Computed values

Calculations on Ge1 Si2 (Imma) (-1% biaxial strain parallel to (001)) with DFT (LDA) yield an energy difference ΔE with respect to the unstrained lattice of 2.147 meV/atom and an avg. in-plane stress (+ = tension) of -1.681 GPa.
With DFT (PBEsol), we obtain for Li2 S3 Se1 Ta2 (P3m1) (under uniaxial strain of +1.5% in the [11̄00] direction, other dimensions fixed) (remark: without LO-TO splitting) a highest optical phonon frequency at Γ of 444 cm⁻¹.
With PET-MAD-S 1.6 (machine-learned potential), we obtain for Hg7 Se5 Te2 (R3̄m) a lowest zone-centre optic mode frequency (negative when imaginary) of -77.84 cm⁻¹.
Calculations on Cd1 S1 (R3m) with hybrid DFT (HSE06) yield a theoretical direct band gap of 2.209 eV. Experimentally, Cd1 S1 (hexagonal, P63mc) has a band gap of 2.42 eV.